Task: estimate the PBEsol + Boltzmann transport with electron-phonon scattering result for L12 TiIr3 (Pm-3m) (remark: the same calculation in r2SCAN missed its lab check on Hall coefficients for a constant mean free path).
Answer: ordinary Hall effect (OHE) coefficient at 295 K (weak field, negative for electrons) 2.98 ×10⁻¹⁰ m³/C and 295 K carrier Hall mobility (phonon scattering only) 26 cm² V⁻¹ s⁻¹

Task: estimate the scalar-relativistic MP2 result for a single gas-phase pair of neutral Al and Ti atoms (lowest-energy electronic solution found, vs. two non-interacting atoms) (remark: not checked against measurements).
Answer: interaction energy at a separation of 2 Å 0.851 eV and interaction energy at a separation of 2.2 Å -0.144 eV

Q: What does r2SCAN+rVV10 with HSE06 band edges give for the point defect Ti_Mo in alpha-molybdenum ditelluride (remark: such peaks were too low in GaN; this method missed its lab check on levels)?
A: The peak emission energy Eem for hole capture at charge -2 (if radiative) is 0.68 eV.

Q: What does ωB97M-V//r2SCAN+rVV10 give for the reaction Zn(C2H5)* + Cl* + C2H6(g) → Zn(C2H5)2* + HCl(g) at a top Zn atom (originally bonded to 4 Cl) on δ-ZnCl₂(100) surface (1.82 nm^2 surface supercell) (remark: not checked against measurements; a state may be metastable)?
A: The reaction energy of the ligand uptake step is 2.20 eV.

Task: estimate the GGA-PBEsol result for w-AlN:Gd with Gd at 16.7% of cation sites ((0001) film, biaxial strain ε = -3%, one quasi-random cation arrangement in an Al₄₀Gd₈N₄₈ cell) (remark: the same calculation in r2SCAN+rVV10 missed its lab check).
Answer: thickness-mode electromechanical coupling coefficient kt² 3.2 %

Task: estimate the r2SCAN-D4/SMD//B3LYP-D4 result for the aqueous Si(OH)₃-SiH₃ + H2O reaction assisted by HF (Si–Si cleavage in a cluster model of silicon) (3 extra explicit H2O, [etchant] = 1 M, associative pathway) (remark: this method missed its lab check; in ωB97M-V/SMD it lies below a neighboring minimum, so is no barrier from that side).
Answer: Gibbs free energy of the first transition state (Si-O bond formation) relative to the separated reactants at 25 °C 71.0 kJ/mol

Q: What does RPBE//rev-vdW-DF2 give for the decomposition of surface-bound CH₂CCHCCH to surface-bound CHCCHCCH and hydrogen adatom on Mo(321) (remark: not checked against measurements)?
A: The ΔrE for separately adsorbed species is -0.33 eV.

Q: What does RPBE//r2SCAN+rVV10 give for the reaction H(g) → H(surface) on Ni(100) surface carrying 25.0 adsorbed hydrogen atoms per nm², with no termination before adsorption (0.96 nm^2 surface supercell) (remark: r2SCAN+rVV10 missed its lab check; a rebuilt layer, which a real surface needn't reach; its electronic state is in doubt)?
A: The integral reaction energy at this coverage, averaged from zero coverage is -2.48 eV.